First-principles data

Q: What does r2SCAN+rVV10 give for Cu2ZnSiTe2S2 [P1]?
A: The shear modulus G is 33 GPa and the Young's modulus E is 85 GPa.

Q: What does r2SCAN give for the Al₂Zn₂Ti₃ (111) surface [Cmmm, orthorhombic]?
A: The specific surface energy is 1.7 J/m2.

Q: What does vdW-DF-cx give for ZnSrBa [P4/nmm, tetragonal]?
A: The magnetic moment is 0.0 μB/atom.

Task: estimate the DD-r2SCANH with spin-orbit coupling result for ZnCdMg₂S₄ [I4̄2m, tetragonal].
Answer: excess of the smallest direct bandgap over the fundamental bandgap at the DD-r2SCANH level 0.00 eV

Task: estimate the r2SCAN+rVV10 result for the AuY₃O (210) surface [Pnma, orthorhombic].
Answer: specific surface energy 1.5 J/m2

Task: estimate the Boltzmann equation in r2SCAN, with Ba's mass set to 87.6 result for La₂Ba₂O₅ [Cmce, orthorhombic] (temperature: 300, mass of: Ba, mass: 87.6).
Answer: average lattice thermal conductivity at 300 K (BTE, r2SCAN) with the atomic mass of one element changed 1.80 W/m-K, largest principal value of the r2SCAN BTE lattice thermal conductivity tensor at 300 K with the mass of one element artificially altered 2.02 W/m-K, lowest directional κL at 300 K (r2SCAN, phonon BTE, mass of one element altered) 1.53 W/m-K, lattice thermal conductivity anisotropy κ_max/κ_min at 300 K with one element's mass changed (BTE, r2SCAN) 1.32, orientationally averaged lattice thermal conductivity κl at 300 K with monoisotopic elements and mass substitution on one species (Peierls–Boltzmann equation, r2SCAN) 1.80 W/m-K and r²SCAN BTE mode-averaged phonon linewidth normalized by frequency at 300 K with mass substitution on one element 5.60 %

Q: What does isotropic Eliashberg theory in r2SCAN give for RhNi₂Sc₈ [C2/m, monoclinic]?
A: The Tc (iso. Eliashberg, r2SCAN) is 0.2 K.

Task: estimate the strained cells' stresses (r2SCAN+rVV10) result for WSeS (tungsten sulfoselenide) [P3̄m1, trigonal].
Answer: AMSET input longitudinal modulus 94 GPa

Task: estimate the r2SCAN result for the MgLa₃N (210) surface [Pm3̄m, cubic].
Answer: specific surface energy 0.9 J/m2

Q: What does r2SCAN+rVV10 give for Nb4GaC3 [P63/mmc]?
A: The ratio of the second-largest to the largest principal plasma energy is 1, the solar absorptance of a flat surface is 44 %, the luminous transmittance in daylight (200 nm film) is 0.00 %, the plasmonic quality factor −ε1/ε2 at 555 nm is 0.00, the spectral reflectance at 555 nm is 59 % and the reflectance contrast between polarisations at 555 nm is 10 points.

Q: What does r2SCAN give for the OsMg₃O₆ (123̄2) surface [R3̄, rhombohedral]?
A: The specific surface energy is 1.2 J/m2.

Q: What does r2SCAN give for Cu2SiSe3 [Cc]?
A: The bulk elastic modulus is 72 GPa.

Task: estimate the Meep, on r2SCAN with the gap of HSE06 result for ordered Ba₀.₅Sr₀.₅O [R3̄m, rhombohedral].
Answer: extinction ratio of the wire grid at 193 nm 11.7 dB and TM transmittance of the wire-grid polarizer at 193 nm 51 %

Task: estimate the HSE06 result for CaGeO₃ (calcium metagermanate) [I4₁/a, tetragonal].
Answer: computed band gap 4.6 eV

Q: What does r2SCAN+rVV10 give for ReTeSe [F4̄3m, cubic]?
A: The magnetic moment is 0.0 μB/atom.

Task: estimate the r2SCAN+U result for BiCrO₃ (bismuth chromite) [Pnma, orthorhombic].
Answer: computed minimum direct band gap 2.71 eV

Q: What does r2SCAN give for InZnAg₃ [P2₁3, cubic]?
A: The formation energy per atom is 0.0 eV atom⁻¹.

Task: estimate the r2SCAN+rVV10 result for the Sc₂PbTe₄ (100) surface [C2/m, monoclinic].
Answer: VBM depth below vacuum 4.3 eV

Task: estimate the HSE06 result for löllingite-type ruthenium diarsenide.
Answer: computed minimum direct band gap 1.55 eV

Task: estimate the r2SCAN+rVV10 result for Sn₂Ba₃ [P4₃2₁2, tetragonal].
Answer: formation energy per atom -0.8 eV atom⁻¹

Q: What does r2SCAN give for matlockite-type calcium fluorochloride?
A: The magnetic moment is 0.0 μB/atom.

Task: estimate the the bands' velocities (r2SCAN, with PBEsol's spin-orbit correction) result for PbPt [P6₃/mmc, hexagonal] (spin-orbit: if heavy).
Answer: ħω_p (r2SCAN, incl. any SOC correction) 6.32 eV

Q: What does r2SCANh give for Ti₄Ca₃BaO₁₂ [P4/mmm, tetragonal] (remark: without LO-TO splitting)?
A: The top zone-centre optical mode is 867 cm⁻¹.

Task: estimate the r2SCAN, intrinsic part, bands filled at 300 K result for Ir₃Zr₂Si₅ [Ibam, orthorhombic].
Answer: SHC for spin along the spin-current direction (r2SCAN) 197 ħ/e S/cm and spin Hall conductivity (r2SCAN) -4 ħ/e S/cm